Calculated properties

[optB88-vdW//rev-vdW-DF2] the reaction SiCl2N(CH3)2* → SiClN(CH3)2* + Cl* on Si-terminated CoSi2(111) (remark: not checked against measurements): ΔE_rxn (species adsorbed separately) = 0.38 eV